AlN, N interstitial neighboring Zr replacing Al (N_{i}–Zr_{Al}), charge -2, Cs symmetry, local vibrational mode: the 2nd highest of 3, mostly of atoms other than the defect's N by r2SCAN → harmonic wavenumber ν̃ 1032 cm^-1, harmonic vibrational frequency (72-site supercell, single k-point) 1023 cm^-1, harmonic vibrational frequency with the defect's ¹⁴N replaced by ¹⁵N 1029 cm^-1, vibrational frequency in the harmonic approximation with an N at 2.31 Å from the defect's N labeled as ¹⁵N rather than ¹⁴N 1005 cm^-1
Si0.5Ge0.5(100)-(2×1), with one Cl on each dimer atom, surface Ge atom (bonded to 3 Si, and to C of the adsorbate; 2.0 Å below the adsorbate-free surface's top heavy atom) beside reacted GaMe3 (split into C2H6ClGa (with Cl from the slab, on Cl) and CH3 (on Ge)), coverage 0.82 per nm² by PBEsol ΔSCF on r2SCAN+rVV10 geometries (remark: its lab check passed, but had no case like this; one random arrangement of the alloy; a 3p hole stands in for the 3d one; other products may be lower) → Ge 3d5/2 binding energy (referenced to the vacuum level of the adsorbate-free surface, calibrated to one measured line) 35.02 eV, ΔBE(Ge 3d5/2) vs. the substrate peak 0.05 eV
Si vacancy–H complex near the HfSiO4/Si(001) interface, 3.1 Å below the upper HfSiO4/Si(001) interface (interface 1), in the Si by TASK (remark: one site in one model; one charge is only metastable; the defect moves or rebonds away from this site; its rebonding leaves an atom further out short of a bond; its depth differs with its charge; the same calculation in HSE06 missed its lab check) → Et − Ev (+2/+1), Si -1.03 eV
dissociation of adsorbed CF3CHO into adsorbed CF3CO and H on I-precovered Ir(111) (2.9 I atoms per nm²), simulation cell of 1.03 nm² in the surface plane by r2SCAN+rVV10//rev-vdW-DF2 (remark: not checked against measurements) → reaction energy for separately adsorbed reactants and products -0.58 eV
amorphous SiO2 with 4.1 OH/nm², band of the Si-O stretch of OH bonded to Si (one mode per cell) at the reacting site after the step O-H* + SiMe3Cl → O-SiMe2Cl* + CH4, lateral cell size 1.5 nm² by r2SCAN+rVV10 (remark: such values missed their lab check in r2SCAN+rVV10; one small patch, and a learned potential made the glass; the product may have lower forms; less sure, as it couples to atoms that were held) → band position (harmonic approximation) 920 cm^-1, harmonic vibrational frequency upon H-to-D isotopic substitution 920 cm^-1
(110) slab in vacuum with 9 cation layers cleaved from bulk rock-salt GaN (space group Fm-3m), uncovered surfaces by r2SCAN+rVV10 (remark: not checked against measurements; it may have no barrier to the lower form; only metastable) → average cation Bader charge in cation layer 1 from the surface (averaged over both surfaces) 1.43 e, average cation Bader charge in cation layer 2 from the surface (averaged over both surfaces) 1.71 e, average cation Bader charge in cation layer 3 from the surface (averaged over both surfaces) 1.73 e, average cation Bader charge in cation layer 4 from the surface (averaged over both surfaces) 1.73 e, average cation Bader charge in cation layer 5 from the surface (averaged over both surfaces) 1.74 e
single Al adatom at an W-substituted A-type step of Al(111), with every second edge atom replaced by W by PBEsol (remark: the same calculation in r2SCAN+rVV10 missed its lab check on barriers; the adatom is metastable, as it's lower once it enters or rearranges the surface; probably depends on the cell's size; the added element's arrangement is assumed) → energy barrier for hops parallel to the step, at its lower edge 0.752 eV, Ea for step descent by hopping (initial state at the upper step edge) 0.005 eV, saddle-point energy for hopping down the step relative to the terrace-diffusion saddle point -0.091 eV, activation energy for step descent via the exchange mechanism, starting at the upper edge 0.005 eV
H transfer to the surface (SiH4* → SiH3* + H*) on the Si-terminated (112) slab of tetragonal WSi2 with a preadsorbed Br layer of 6.4 atoms nm⁻², simulation cell of 1.24 nm² in the surface plane by r2SCAN+rVV10//rev-vdW-DF2 (remark: the same calculation in rev-vdW-DF2 missed its lab check on clean surfaces' barriers; the layer has a lower arrangement that the search missed; the surface itself rearranges) → transition-state energy referenced to the vapor-phase reactant 0.59 eV
reaction Ni(tmeda)Cl2* → Ni(CH3N(CH2)CH2CH2N(CH3)CH3)Cl2* + H* on Al/Ni-terminated NiAl(110) precovered with 5.5 C2H5 per nm², 1.64 nm² cell, tmeda: tetramethylethylenediamine by harmonic transition-state theory on RPBE//rev-vdW-DF2 (remark: the layer has a lower arrangement that the search missed; the search may have missed a lower arrangement of the layer; the barrier may be too low, as DFT didn't follow the whole path; may be too fast, as any rise to the separated fragments isn't counted; may be bound too weakly, as this method favours another spin; the reactant is unbound in this method, so this means little) → log10 of the forward rate constant in s⁻¹ at 200 °C -5.0, log10 of the forward rate constant in s⁻¹ at 300 °C -1.9, log10 of the forward rate constant in s⁻¹ at 400 °C 0.4
amorphous oxide with a metal composition of In:Ga:Zn = 10:1:1, O atom (bonded to 3 In and 1 Ga; 3.15 Å from the defect) at interstitial H (charge -1; as a hydroxyl; nearest metals In at 2.6 Å, In at 2.6 Å, In at 2.8 Å, In at 2.9 Å and Zn at 2.9 Å) by LAK on r2SCAN geometries (remark: such values missed their lab check; a learned potential made the glass; metals trap two of the electrons, and in HSE06 such forms are almost never as stable as charge +1; includes a lasting rearrangement of the glass) → C_Q (e²qQ/h) of ¹⁷O -2.94 MHz
amorphous In-Ga-Zn oxide (In:Ga:Zn = 4:1:1), Zn atom (neighbours O at 1.87, 2.00, 2.04 and 2.15 Å; nearest metal In at 3.11 Å; 2.43 Å from the defect) at interstitial H (charge +1; as a hydroxyl; nearest metals Zn at 2.4 Å, Zn at 2.5 Å, In at 2.6 Å, Ga at 2.6 Å and Ga at 2.8 Å) by r2SCAN (remark: not checked against measurements; a learned potential made the glass; without the cell's charged background, about 0.2 eV higher per unit of positive charge; with the core hole its sign may differ) → Zn 1s BE shift (initial state only) vs. mean Zn BE of the defect-free film 0.30 eV, initial-state chemical shift of the Zn 1s XPS binding energy from the same atom's defect-free value 0.50 eV
a single Ta adatom at an A step (with a square microfacet) of Pd(111) by r2SCAN+rVV10 (remark: the adatom is metastable, as it's lower once it enters or rearranges the surface; the program warned about an electronic state; the slab's magnetism may be an artefact) → adatom energy at the step bottom relative to the terrace -1.658 eV
cyclo[C(CH3)(SiCl3)CHCHCHCH]* → (MeCp)* + SiCl3* on the Sc/Si-terminated ScSi(010) surface (c < a < b setting) by optB88-vdW//rev-vdW-DF2 (remark: not checked against measurements) → reaction energy for separately adsorbed reactants and products -3.02 eV
amorphous Zr2Al2O7 network, reaction Zr-O + H2 → Zr-H + H-O of one molecule with one Zr-O bond, minimum encountered when sampling such bonds by r2SCAN+rVV10 (remark: this method missed its lab check on reaction energies; a learned potential made the glass; the search is unsure in glasses with a metal; the attacked bond doesn't fully break) → ΔE_rxn (vs. free molecule + empty glass, negative = favourable) 0.53 eV
amorphous Al2SiO5 network, one Kr atom, lowest-energy interstitial site of one cell, centre 2.55 Å from the nearest pristine host atom, shortest contact with the host Kr···O 2.78 Å, static configuration by r2SCAN+rVV10 (remark: a learned potential made the glass) → highest harmonic eigenfrequency of the guest with the glass immobilised 160 cm^-1, harmonic vibrational frequency of the guest's 2nd highest mode with the glass atoms frozen 90 cm^-1, 3rd highest harmonic normal-mode frequency of the gas species with the glass network fixed 60 cm^-1
amorphous In-Zn oxide (In:Zn = 5:1), In atom (bonded to 6 O; 2.81 Å from the defect) at interstitial H (charge +1; as a hydroxyl; nearest metals Zn at 2.4 Å, In at 2.6 Å, Zn at 2.7 Å, In at 2.7 Å and In at 2.8 Å) by r2SCAN (remark: such values missed their lab check, which had only other elements; a learned potential made the glass) → QCC C_Q for In-115 -238 MHz, electric-field-gradient (EFG) asymmetry η 0.88
MeOH adsorbed on amorphous Si3N4 with 4.3 F and 4.3 NH per nm², 0.86 intact molecules per nm² by RPBE-D3//r2SCAN+rVV10 (remark: not checked against measurements; one small patch, and a learned potential made the glass; the surface is metastable, as it has a lower form) → E_slab+ads − E_slab − E_ads,free -0.56 eV
transition state of the gas-phase ligand exchange TaH3Cp2 + Al(CH3)3 → TaH2(CH3)Cp2 + AlH(CH3)2, reaction path with 2S+1 = 1 by ωB97X-D3(BJ) → imag. freq. (abs. value) 319 cm^-1, bond length d_Ta–Al of the additional bond between the two reacting species 3.23 Å, Ta–Al Mayer BO (additional inter-reactant bond) 0.23, net charge of the first reactant fragment from Hirshfeld population analysis 0.35 e
N3Nb4 [I4/mmm], Ca diffusion by exchange with a vacancy, Nb sublattice, paired with V_Nb, rich limits at the elemental references or the onset of spontaneous vacancy formation, other compounds not considered by RPBE on r2SCAN geometries (remark: the same calculation in r2SCAN missed its lab check; diffusion in real samples may be far faster) → activation energy of diffusion with equilibrium vacancies, Nb-rich 4.61 eV, activation energy of diffusion with equilibrium vacancies, N-rich 3.24 eV
MFM capacitor at V = 0 (film: Pca21 Hf0.5Zr0.5O2 (001), both electrodes: Mo (110)), 8 cation monolayers, ordered alloy, bcc Mo epitaxially strained to the film, abrupt interfaces, single domain, cubic fluorite reference for P, modified top interface (outermost cations all Al, 1/2 O vacancies per outermost cation), P directed from the film into the top electrode by PBEsol on r2SCAN+rVV10 geometries (remark: not checked against measurements) → out-of-plane electric field in the film (negative when opposite to the polarization) -2.6 MV/cm
C [Fd-3m], substitutional Zr dopant (Zr_{C}), spin magnetic moments of 1 and 0 μB in charge states +1 and 0, respectively by r2SCAN (remark: such energies were too low in their lab check) → vertical transition energy for radiative electron capture, initial charge state +1 3.96 eV, vertical photoionization energy for hole emission from charge state +1 0.40 eV
clean Cu2O(111) surface, C atom (bonded to H and 2 C; one of 5 alike) of intact adsorbed aniline, 0.81 nm⁻² coverage by r2SCAN ΔSCF on r2SCAN+rVV10 geometries (remark: not checked against measurements; another termination may be more stable; the surface is metastable, as it has a lower form; includes a rearrangement of the slab) → initial-state part of the C 1s shift (relative to C bonded to H and 2 C in gaseous aniline, a mean over 5 such atoms) 1.53 eV
short-circuited Cu(001)/PbZr0.5Ti0.5O3(001)/Cu(001) capacitor with a tetragonal P4mm film, 16 cation planes thick, ending in (Zr,Ti)O2 below and PbO above, ordered alloy, fcc Cu strained to fit the film, single domain by RPBE on r2SCAN+rVV10 geometries (remark: not checked against measurements; an interface reacted) → net energy change on reversing the polarization from down to up -1.05 J/m²
W at the [-111] Σ13 (431) symmetric tilt grain boundary in fcc Cu, most compressed Cu substitutional site, solute coverage 1/0.98 nm⁻² by r2SCAN (remark: this method missed its lab check) → impurity segregation energy with respect to the substitutional position in bulk Cu (negative = attractive) -0.09 eV